Computed values

We ran DFT (r2SCAN) on the (112̄0) surface of AlIn₂NAs₂ [P3m1] (3.9 Å film) and found that its average nearest-neighbor distance ⟨d_NN⟩ is 2.234 Å, its film thickness t from the outermost nuclear positions is 3.064 Å and its minimum atomic pair distance r_min is 2.063 Å.

When the (100) surface of Ti2Ni2CuAl5 [P4/mbm] (4.3 Å film) is calculated with DFT (r2SCAN), the average nearest-neighbor distance ⟨d_NN⟩ is 2.396 Å, the film thickness t from the outermost nuclear positions is 3.018 Å and the minimum atomic pair distance r_min is 2.270 Å.

We ran DFT (r2SCAN) on the (100) surface of CaTiIr2Ge [I-4m2] (8.1 Å film) and found that its average nearest-neighbor distance ⟨d_NN⟩ is 2.566 Å, its film thickness t from the outermost nuclear positions is 6.030 Å and its minimum atomic pair distance r_min is 2.412 Å.

We ran DFT (r2SCAN) on the (101̄1) surface of Ni₄Co [R3̄m] (4.2 Å film) and found that its average nearest-neighbor distance ⟨d_NN⟩ is 2.380 Å, its film thickness t from the outermost nuclear positions is 3.413 Å and its minimum atomic pair distance r_min is 2.348 Å.